transition-state theory on ωB97M-V//r2SCAN+rVV10 run on adsorbate-free amorphous Al2O3, MoF6 adsorbed, 1.11 nm² cell, gas at 10 Pa (remark: not checked against measurements; one patch of a glass that a learned potential made; the adsorbed molecule has a nearly broken bond) finished: log₁₀ of the equilibrium fractional surface coverage of the undissociated molecule at 250 °C, reactions excluded = 0.0
transition-state theory on optB88-vdW//r2SCAN+rVV10 run on amorphous Si3N4 surface with 4.3 NH2 nm⁻² and 4.3 NH nm⁻², MoCl5 adsorbed on a full inhibitor layer of pinacolborane (bound by HBpin + H* → BC6H12O2* + H2; 1.7 per nm²), 1.16 nm² cell, gas at 10 Pa (remark: not checked against measurements; one patch of a glass that a learned potential made; the slab has a lower form; with estimated vibrations) finished: log₁₀ of the equilibrium fractional surface coverage of the undissociated molecule at 400 °C, reactions excluded = -5.3
transition-state theory on HSE06-D3(BJ)//r2SCAN+rVV10 run on amorphous HfO2 surface bearing 6.7 OH groups per nm², tetrakis(tert-butoxo)hafnium adsorbed on a full inhibitor layer of trimethoxy(propyl)silane (bound by Si(nPr)(OMe)3 + H* → SiC5H13O2* + CH4O; 2.5 per nm²), less one molecule per cell,, 1.19 nm² cell, gas at 10 Pa (remark: not checked against measurements; crowded by its periodic images; one patch of a glass that a learned potential made; with estimated vibrations) finished: log₁₀ of the equilibrium fractional surface coverage of the undissociated molecule at 250 °C, reactions excluded = -6.2
transition-state theory on r2SCAN+rVV10 run on pristine C54-TiSi2(001), HfCl4 adsorbed on a full inhibitor layer of butanal (bound by butanal → C4H7O* + H*; 3.8 per nm²), 1.57 nm² cell, gas at 10 Pa (remark: not checked against measurements; the inhibitors move aside, over an unknown barrier; the slab has a lower form; with estimated vibrations) finished: log₁₀ of the equilibrium fractional surface coverage of the undissociated molecule at 250 °C, reactions excluded = -0.1
transition-state theory on r2SCAN+rVV10 run on bare Mo(110), HfCl4 adsorbed on a full inhibitor layer of butanethiol (bound by BuSH → C4H9S* + ½ H2; 5.9 per nm²), less one molecule per cell,, 1.54 nm² cell, gas at 10 Pa (remark: not checked against measurements; it binds more strongly between the inhibitors; rates may be too high at low temperature; the adsorbed precursor has a lower state, perhaps behind a barrier; with estimated vibrations) finished: log₁₀ of the equilibrium fractional surface coverage of the undissociated molecule at 250 °C, reactions excluded = -9.9
transition-state theory on optB88-vdW//r2SCAN+rVV10 run on Cu2O(100) with 5.6 bridging OH/nm² (model of native copper oxide), MoF6 adsorbed, 1.43 nm² cell, gas at 10 Pa (remark: not checked against measurements; a structure isn't fully relaxed; an electron probably moves on adsorption; the adsorbed molecule is an ion) finished: log₁₀ of the equilibrium fractional surface coverage of the undissociated molecule at 250 °C, reactions excluded = 0.0
transition-state theory on optB88-vdW//r2SCAN+rVV10 run on clean Ru(0001) surface, (cyclopentadienyl)tris(dimethylamido)hafnium adsorbed on a full inhibitor layer of 1,2,4-triazole (bound by triazole → C2H3N3*; 3.8 per nm²), 1.57 nm² cell, gas at 10 Pa (remark: not checked against measurements; with estimated vibrations) finished: log₁₀ of the equilibrium fractional surface coverage of the undissociated molecule at 250 °C, reactions excluded = -5.6
transition-state theory on optB88-vdW//r2SCAN+rVV10 run on bare Cu(100), H2 adsorbed, 1.01 nm² cell, gas at 10 Pa (remark: not checked against measurements) finished: log₁₀ of the equilibrium fractional surface coverage of the undissociated molecule at 250 °C, reactions excluded = -10.3
transition-state theory on optB88-vdW//r2SCAN+rVV10 run on amorphous SiO2 surface bearing 4.1 OH groups per nm², RuO4 adsorbed on a full inhibitor layer of 1,3-dimethylimidazol-2-ylidene (bound by IMe + H* → C5H9N2*; 0.7 per nm²), 1.45 nm² cell, gas at 10 Pa (remark: not checked against measurements; one patch of a glass that a learned potential made; the slab has a lower form; with estimated vibrations) finished: log₁₀ of the equilibrium fractional surface coverage of the undissociated molecule at 250 °C, reactions excluded = -5.8
transition-state theory on optB88-vdW//r2SCAN+rVV10 run on clean W(110) surface, H2O adsorbed on a full inhibitor layer of benzaldehyde (bound by benzaldehyde → C7H5O* + ½ H2; 2.0 per nm²), 1.48 nm² cell, gas at 10 Pa (remark: r2SCAN+rVV10 missed its lab check on layers' densities and losses; includes a rearrangement of the surface) finished: log₁₀ of the equilibrium fractional surface coverage of the undissociated molecule at 250 °C, reactions excluded = -9.4
transition-state theory on optB88-vdW//r2SCAN+rVV10 run on native oxide of molybdenum, modeled as amorphous MoO3 with 4.1 OH per nm², tetrakis(tert-butoxo)hafnium adsorbed, 1.46 nm² cell, gas at 10 Pa (remark: not checked against measurements; one patch of a glass that a learned potential made) finished: log₁₀ of the equilibrium fractional surface coverage of the undissociated molecule at 250 °C, reactions excluded = -5.4
transition-state theory on ωB97M-V//r2SCAN+rVV10 run on hydroxylated m-ZrO2(-111), bridging OH coverage 4.5 nm⁻², dichlorobis(cyclopentadienyl)hafnium adsorbed, 1.33 nm² cell, gas at 10 Pa (remark: not checked against measurements; includes a rearrangement of the surface) finished: log₁₀ of the equilibrium fractional surface coverage of the undissociated molecule at 250 °C, reactions excluded = 0.0
transition-state theory on rev-vdW-DF2//r2SCAN+rVV10 run on bare TiN(100) surface, (1-ethyl-1,4-cyclohexadiene)(ethylbenzene)ruthenium adsorbed on a full inhibitor layer of aniline (bound by aniline → C6H6N* + ½ H2; 4.5 per nm²), 1.78 nm² cell, gas at 10 Pa (remark: not checked against measurements; its electronic state is in doubt; with estimated vibrations) finished: log₁₀ of the equilibrium fractional surface coverage of the undissociated molecule at 250 °C, reactions excluded = -11.0
transition-state theory on r2SCAN+rVV10 run on amorphous TiO2 surface bearing 4.1 OH groups per nm², Mo(CO)6 adsorbed, 1.46 nm² cell, gas at 10 Pa (remark: not checked against measurements; one patch of a glass that a learned potential made) finished: log₁₀ of the equilibrium fractional surface coverage of the undissociated molecule at 250 °C, reactions excluded = -6.9
transition-state theory on ωB97M-V//r2SCAN+rVV10 run on H-terminated Si(110) (one H per top-layer Si atom), aniline adsorbed, 1.25 nm² cell, gas at 10 Pa (remark: not checked against measurements) finished: log₁₀ of the equilibrium fractional surface coverage of the undissociated molecule at 250 °C, reactions excluded = -7.6
transition-state theory on ωB97M-V//r2SCAN+rVV10 run on hexagonal La2O3(0001) surface with a hydroxyl density of 10.0 OH/nm², butanethiol adsorbed, 1.20 nm² cell, gas at 10 Pa (remark: not checked against measurements; includes a rearrangement of the surface; the slab has a lower form; the surface has many forms, and lower ones may exist) finished: log₁₀ of the equilibrium fractional surface coverage of the undissociated molecule at 250 °C, reactions excluded = -6.8